compound; symmetry; functional; ΔH_f [eV/atom]
SrCdAlF7; P21/c; r²SCAN; -3.56
Cu2 Mg2 O3; #12; r²SCAN; -1.75